1. CH3Cl3Sn (Pnma), at 4 GPa: HSE06+D3(BJ) calculated smallest direct gap 4.919 eV
2. VCu3 (Pmmn): PBEsol (remark: without LO-TO splitting) top optical phonon 284 cm-1
3. Fe3Co4 (R3): EAM (force field) volume 11 Å³/atom
4. Ca2MoO5 (C2), -2.25% biaxial strain in the (001) plane, other dimensions held: HSE06 mean distance to the nearest neighbour 1.935 Å, shortest distance from Ca to its first shell of neighbours 2.247 Å, longest distance from Ca to its first shell of neighbours 2.590 Å
5. Na2Cu2CrTe4 (C2/m): PET-OMat-S (machine-learned potential) shear modulus (Hill average) 10.12 GPa, Young's modulus (Hill average) 27.43 GPa, Poisson's ratio (Hill average) 0.356, longitudinal speed of sound in a polycrystal 2.858 km/s, transverse speed of sound in a polycrystal 1.352 km/s, elastic Debye temperature 155.9 K
6. Lu3FeO6 (Cmc2_1): r2SCAN volume 13 Å³/atom
7. ordered Ba0.5Sr0.5HgP (P-3m1): LDA density of states within about 0.2 eV of the Fermi level 0.540 states/eV per atom, shear modulus (Hill average) 31.41 GPa, Young's modulus (Hill average) 80.99 GPa, elastic constant C11 120.3 GPa, elastic constant C12 41.57 GPa, elastic constant C13 50.41 GPa
8. PuPt (R-3m): r2SCAN (remark: not the ground state) calculated band gap 0.0 eV
9. Pt7Cu (Fm-3m), +2% uniaxial strain along [111], other dimensions held: PET-OMAD-S (machine-learned potential) energy relative to the unstrained cell 6.420 meV/atom, uniaxial stress, positive in tension 6.745 GPa
10. Mn5CoNi (R3m), +2% biaxial strain in the (0001) plane: HSE06 volume 11 Å³/atom
11. MnCu4S5 (I-4), +1% biaxial strain in the (001) plane: HSE06 calculated band gap 0.0 eV
12. α-HgS, +3% shear strain between [1-100] and [11-20]: GW (G0W0 from r2SCAN) calculated band gap 2.8 eV; vs expt.: unstrained HgS (α (cinnabar, hexagonal), P3121): band gap = 2.0 eV
13. In3Al2N2Sb3 (R3m): MACE-MPA-0 (machine-learned potential) (remark: without LO-TO splitting) top optical phonon 687 cm-1
14. Fe3Co2Al3 (R3m), at 12 GPa: PBEsol volume 11 Å³/atom
15. CuH3NBr (P21): PBEsol density 3.572 g/cm³, mean distance to the nearest neighbour 1.408 Å, lattice constant a 3.903 Å, lattice constant b 5.614 Å, lattice constant c 6.880 Å, β of the conventional cell 98.18 °
16. anti-CdI2-type Ti2O (P-3m1), -3% uniaxial strain along [1-100]: r2SCAN mean transverse strain 0.786 %
17. C2H7N3Se2 (P-1): r2SCAN+D3(BJ) mean electron mass 1.49 m_e
18. Fe3Ni5 (P4/mmm), at 3 GPa: mBEEF net moment 1.5 μB/atom
19. ordered Mg0.75Zn0.25Se0.25S0.5Te0.25 (Fmm2): PET-OMat-S (machine-learned potential) shear modulus (Hill average) 18.84 GPa, Young's modulus (Hill average) 50.03 GPa, highest zone-centre vibration of the computed cell 349.4 cm⁻¹, energy relative to the Pmm2 order with 57% unlike pairs -10.19 meV/atom, Poisson's ratio (Hill average) 0.328, longitudinal speed of sound in a polycrystal 4.715 km/s
20. MnFe4Co4Ni (P4mm): vdW-DF2 calculated band gap 0.0 eV
21. TaRuCu4 (F-43m): PBEsol Poisson's ratio (Hill average) 0.329, longitudinal speed of sound in a polycrystal 5.350 km/s, transverse speed of sound in a polycrystal 2.702 km/s, elastic Debye temperature 389.7 K
22. CsSrP (P4/nmm), on the lattice of CsCaP: r2SCAN calculated band gap 1.7 eV
23. GePtO4 (I4_1md): PBEsol mean electron mass 0.44 m_e
24. YSn3N4 (P6_3/mmc): HSE06 energy of formation 0.0 eV/atom